DFT results

When a near-interface O vacancy in SiO$_2$/4H-SiC(11$\bar{2}$0) (2.2 Å deep in the a-SiO$_2$ layer measured from interface 2, bonded to 2 Si) is calculated with HSE06 (remark: one site in one model; one charge is only metastable; not converged with the cell's size; this method missed its lab check), the thermodynamic charge-state transition energy (+2/0) measured from the valence band top of 4H-SiC is -0.35 eV, the +2/0 ionization level below the CBM of 4H-SiC is 3.48 eV, the +2/0 CTL referenced to the VBM of amorphous SiO$_2$ is 1.81 eV and the thermodynamic transition level (+2/0), energy below the conduction band minimum of amorphous SiO$_2$ is 5.66 eV.